Computed values

BaSiH₆ [R3̄m] by HSE06 => calculated smallest direct band-gap energy Eg,dir 4.10 eV, calculated SOC-corrected band gap 3.03 eV
Hg₃MoSe₂F₆ [P1̄] by HSE06 => calculated smallest direct band-gap energy Eg,dir 1.71 eV